Simulation summary

[r2SCAN+rVV10] GeHg₂Po₄ [I4̄]: states at Fermi level with spin-orbit coupling = 0.07 per eV per atom
[DFT-r2SCAN] GaLi₂NaSb₂ [Pmc2₁]: states at Fermi level with spin-orbit coupling = 0.01 per eV per atom
[DFT-r2SCAN] BaGa₄Pt₂ [Immm]: states at Fermi level with spin-orbit coupling = 0.33 per eV per atom
[DFT-r2SCAN] AlGaPtSc [Amm2]: states at Fermi level with spin-orbit coupling = 0.37 per eV per atom
[DFT-r2SCAN] BiIr₂Y₅ [I4/mcm]: states at Fermi level with spin-orbit coupling = 0.77 per eV per atom
[r2SCAN+U] Ba₂NiO₆Pt [Fm3̄m]: states at Fermi level with spin-orbit coupling = 0.34 per eV per atom
[r2SCAN+rVV10] La₂Te [I4/mmm]: states at Fermi level with spin-orbit coupling = 0.88 per eV per atom
[DFT-r2SCAN] LaPdPtY [Amm2]: states at Fermi level with spin-orbit coupling = 0.63 per eV per atom
[r2SCAN+rVV10] Ni₂SbSe₂ [P6₃/mmc]: states at Fermi level with spin-orbit coupling = 0.38 per eV per atom
[DFT-r2SCAN] AcRuIrSi2 [I-4m2]: states at Fermi level with spin-orbit coupling = 0.43 per eV per atom
[DFT-r2SCAN] AuPd₅Zn₆ [Cmmm]: states at Fermi level with spin-orbit coupling = 0.23 per eV per atom
[DFT-r2SCAN] Bi₄Pd₁₅Zr [P4/mmm]: states at Fermi level with spin-orbit coupling = 0.67 per eV per atom
[DFT-r2SCAN] Ga₁₂IrSc₄ [Im3̄m]: states at Fermi level with spin-orbit coupling = 0.26 per eV per atom
[DFT-r2SCAN] BiRhY₄ [P2₁/m]: states at Fermi level with spin-orbit coupling = 0.73 per eV per atom
[r2SCAN+rVV10] Ca₄Te₅Y [I4/mmm]: states at Fermi level with spin-orbit coupling = 0.19 per eV per atom
[DFT-r2SCAN] Ni₉WZn₂ [P4/mmm]: states at Fermi level with spin-orbit coupling = 0.47 per eV per atom, cohesive energy with spin-orbit coupling = 4.42 eV/atom
[DFT-r2SCAN] Pt₉Sc₅Si₇ [P6̄]: states at Fermi level with spin-orbit coupling = 0.17 per eV per atom, cohesive energy with spin-orbit coupling = 5.88 eV/atom
[DFT-r2SCAN] V6GaSn [Amm2]: states at Fermi level with spin-orbit coupling = 0.72 per eV per atom
[r2SCAN+rVV10] La6Ir2TeSe3 [C2/m]: states at Fermi level with spin-orbit coupling = 0.47 per eV per atom
[DFT-r2SCAN] NiPSb [P2₁/c]: states at Fermi level with spin-orbit coupling = 0.37 per eV per atom
[r2SCAN+rVV10] Te₆TiZr₂ [C2/m]: states at Fermi level with spin-orbit coupling = 0.35 per eV per atom
[DFT-r2SCAN] Au₅FePd₆ [Cmmm]: states at Fermi level with spin-orbit coupling = 0.42 per eV per atom
[DFT-r2SCAN] BiCSc₂ [P6₃/mmc]: states at Fermi level with spin-orbit coupling = 0.29 per eV per atom
[DFT-r2SCAN] FeHf₄S₈ [C2/m]: states at Fermi level with spin-orbit coupling = 0.31 per eV per atom, cohesive energy with spin-orbit coupling = 5.61 eV/atom